Calculated properties

| Crystal | System | Method | Minimum Nb-Nb interatomic distance in the cluster [Å] | d_min to surface S [Å] | sum of the Bader charges of the cluster atoms [e] | Total Hirshfeld spin moment of the cluster [Bohr magnetons] | Cluster adhesion energy referenced to the unrelaxed gas-phase cluster in its supported shape (positive means bound) [eV] |
|---|---|---|---|---|---|---|---|
| a 4-atom Nb cluster on monolayer MoS2 | lowest heaped or upright form | r2SCAN+rVV10 | 2.62 | 2.33 | 2.52 | 1.4 | 6.37 |